DFT results

1. bare (001) surface of monoclinic HfO2, B atom (in BH2; bonded to 2 H, and to O of the surface) of reacted B2H6 (split into BH2 (on Hf and O) and BH4 (on Hf)), coverage 0.95 per nm²: r2SCAN ΔSCF on r2SCAN+rVV10 geometries (remark: its lab check passed, but had no case like this; the surface is metastable, as it has a lower form; other products may be lower) core-level B 1s binding energy (from the vacuum level of the adsorbate-free surface, calibrated to one measured line) 196.77 eV